DFT results

optB88-vdW gives tetragonal KLiSn₄Br₁₀ (I422) (remark: doubtful) a hole effective mass (harmonic mean over directions) of 1.360 m_0.

As measured, unstrained TiO2 (anatase, I41/amd) has a hole mass of 0.8 m_e. GFN1-xTB (tight binding) gives ramsdellite TiO2 (Pnma) (+1.5% uniaxial strain along [010]) a hole effective mass (harmonic mean over directions) of 1.185 m_0, a strain energy of 1.720 meV/atom and a uniaxial stress (tension positive) of 3.723 GPa.

PBEsol gives Be2CuScTe4 (I-42m) a hole effective mass (harmonic mean over directions) of 0.667 m_0, a G_VRH of 16.31 GPa, a Young's modulus E in the Hill approximation of 44.48 GPa, an elastic stiffness coefficient c11 of 66.11 GPa and an elastic stiffness coefficient c12 of 41.55 GPa.

rVV10 gives alpha-CF4 (C2/c) (at 0.5 GPa) (remark: doubtful: two programs disagree under rVV10) a hole effective mass (harmonic mean over directions) of 7.150 m_0.

HSEsol gives tetragonal Cs₂CrF₄ (I4/mmm) (remark: not the ground state; doubtful) a hole effective mass (harmonic mean over directions) of 4.641 m_0.

r²SCAN+rVV10 gives triclinic C₉H₅N (P-1) (+3% biaxial strain parallel to (010), zero out-of-plane strain) a hole effective mass (harmonic mean over directions) of 3.368 m_0, a strain energy of 2.766 meV/atom and an average in-plane stress (σ_xx + σ_yy)/2 (tensile > 0) of 1.127 GPa.

optB88-vdW predicts that tetragonal Cs₃RbSe₂ (P-4m2) has a hole effective mass (harmonic mean over directions) of 1.976 m_0.

PBEsol predicts that orthorhombic Mg₂Cd₃SeSTe₃ (C222₁) has a hole effective mass (harmonic mean over directions) of 0.311 m_0.

r²SCAN gives triclinic C₂H₇N₃O₂ (P-1) (+2.4% biaxial strain parallel to (010), zero out-of-plane strain) (remark: doubtful) a hole effective mass (harmonic mean over directions) of 4.419 m_0.

MS2 predicts that monoclinic Pb₃MoO₆ (C2/m) has a hole effective mass (harmonic mean over directions) of 0.542 m_0 and a median photon energy hν for optical transitions of 4.029 eV.

TASK predicts that SiSe2 (P-3m1) (+2.25% biaxial strain in the (0001) plane, other dimensions held) has a hole effective mass (harmonic mean over directions) of 0.490 m_0.

rVV10 gives orthorhombic C₅H₇Br₂N₅ (Pnma) (using the C₅H₇Cl₂N₅ cell parameters) a hole effective mass (harmonic mean over directions) of 1.717 m_0.

r²SCAN+D3(BJ) gives triclinic C₉H₇P₃ (P-1) (+2% (001) biaxial strain) a hole effective mass (harmonic mean over directions) of 2.137 m_0, a strain energy of 0.435 meV/atom and an average in-plane stress (σ_xx + σ_yy)/2 (tensile > 0) of 0.262 GPa.

PBEsol gives monoclinic CuInW₂O₈ (C2/c) a hole effective mass (harmonic mean over directions) of 1.635 m_0.

r²SCAN+D3(BJ) predicts that monoclinic GeCl₃F₃Si (C2/m) (pressure: 1 GPa) has a hole effective mass (harmonic mean over directions) of 1.530 m_0.

PBEsol gives hexagonal As₂O₃ (P6₃mc) a hole effective mass (harmonic mean over directions) of 2.274 m_0.

PBEsol predicts that rhombohedral LiSbSe₂ (R-3m) (using the InSbSe₂ cell parameters) (remark: doubtful) has a hole effective mass (harmonic mean over directions) of 0.429 m_0.

AM05+U gives FrCrSe2 (R-3m) a hole effective mass (harmonic mean over directions) of 0.442 m_0 and a maximum atom-resolved spin moment of 3.340 Bohr magnetons.

r²SCAN+D3(BJ)-ATM gives Sc3Ga2Al2N7 (R3m) a hole effective mass (harmonic mean over directions) of 0.611 m_0.

PBEsol predicts that Sn2BiScSe2S3 (Cm) (+2.4% biaxial strain in the (001) plane) has a hole effective mass (harmonic mean over directions) of 0.260 m_0, a strain energy of 9.371 meV/atom and an average in-plane stress (σ_xx + σ_yy)/2 (tensile > 0) of 2.408 GPa.

PBEsol predicts that hexagonal RbLiWO₄ (P6₃) (remark: doubtful) has a hole effective mass (harmonic mean over directions) of 4.867 m_0.

v2-sregTM gives monoclinic Rb₃NaAu₂Sb₂ (Pm) (remark: doubtful) a hole effective mass (harmonic mean over directions) of 1.337 m_0.

PBEsol gives monoclinic Li₂CdSiS₂Se₂ (Cc) (+0.75% (001) biaxial strain) a hole effective mass (harmonic mean over directions) of 0.795 m_0, a strain energy of 0.531 meV/atom and an average in-plane stress (σ_xx + σ_yy)/2 (tensile > 0) of 0.588 GPa.

PBEsol gives Cs2Na2ZrSe4 (C222) a hole effective mass (harmonic mean over directions) of 1.286 m_0.

rVV10 predicts that monoclinic C₁₀F₄N₄S₄ (P2₁/c) (using the C₁₀H₄N₄S₄ cell parameters) (remark: doubtful) has a hole effective mass (harmonic mean over directions) of 2.659 m_0.

PBEsol+D3(BJ) predicts that HBr phase III (Cmc21) (+1.2% biaxial strain in the (001) plane) has a hole effective mass (harmonic mean over directions) of 1.294 m_0.

rev-vdW-DF2 predicts that orthorhombic AuNCO (Cmcm) (pressure: 8 GPa) (remark: doubtful) has a hole effective mass (harmonic mean over directions) of 0.167 m_0.

mBJ predicts that monoclinic Cd₈S₆TeSe (Pm) has a hole effective mass (harmonic mean over directions) of 0.625 m_0.

rev-vdW-DF2 gives trigonal InGeTe₃ (P-31m) (remark: doubtful: the gap is so narrow that the bands may be inverted) a hole effective mass (harmonic mean over directions) of 0.233 m_0.

rev-vdW-DF2 gives monoclinic Ba₅Se₂I₆ (C2/m) (remark: doubtful) a hole effective mass (harmonic mean over directions) of 2.809 m_0.

PBEsol gives monoclinic BaPd₂S₄ (P2₁/m) (-1.6% (001) biaxial strain) a hole effective mass (harmonic mean over directions) of 1.300 m_0, a strain energy of 2.664 meV/atom and an average in-plane stress (σ_xx + σ_yy)/2 (tensile > 0) of -1.186 GPa.

PBEsol gives triclinic BiSbSe₃ (P-1) (remark: doubtful) a hole effective mass (harmonic mean over directions) of 0.244 m_0.